Calculated properties

Formula & System & Theory & Remark & Result \\
\hline
C dangling bond (backed by three Si) with added OH near the interface of Al2O3 on 4H-SiC(0001) & 1.0 Å deep in 4H-SiC, interface 2, C-face (000-1) 4H-SiC/Al2O3 & HSE06 & one site in one model; the site was built around H, so may be tight; a lower structure may be missing; its depth differs with its charge; not checked against measurements & binding energy (positive if bound) relative to a free OH radical (charge 0 before and after) 3.51 eV; binding energy (positive if bound) relative to a free OH radical (Fermi level at the VBM of 4H-SiC) 3.51 eV \\
N dangling bond (backed by three Ga) with added OH near the interface of Al2O3 on GaN(0001) & distance from interface 2 1.3 Å, within GaN, (000-1) N-face in contact with Al2O3 & r2SCAN & one site in one model; the site was built around H, so may be tight; a lower structure may be missing; its depth differs with its charge; not checked against measurements & binding energy (positive if bound) relative to a free OH radical (charge 0 before and after) 2.13 eV; binding energy (positive if bound) relative to a free OH radical (Fermi level at the VBM of GaN) 2.13 eV; binding energy (positive if bound) relative to a free OH radical (Fermi level at mid-gap of GaN) 1.77 eV; binding energy (positive if bound) relative to a free OH radical (Fermi level at the CBM of GaN) 0.59 eV \\
OH-treated Ga dangling bond (N3 back-bonded) near the SiO2/Al0.25Ga0.75N interface on the polar faces & depth 0.5 Å in Al0.25Ga0.75N from interface 1 between metal-polar (0001) Al0.25Ga0.75N and SiO2 & HSE06 & one site in one model; the site was built around H, so may be tight; a lower structure may be missing; the passivant also bonds to other atoms; not checked against measurements & binding energy (positive if bound) relative to a free OH radical (charge 0 before and after) 5.26 eV; binding energy (positive if bound) relative to a free OH radical (Fermi level at the VBM of Al0.25Ga0.75N) 2.10 eV; binding energy (positive if bound) relative to a free OH radical (Fermi level at mid-gap of Al0.25Ga0.75N) 3.96 eV; binding energy (positive if bound) relative to a free OH radical (Fermi level at the CBM of Al0.25Ga0.75N) 5.21 eV \\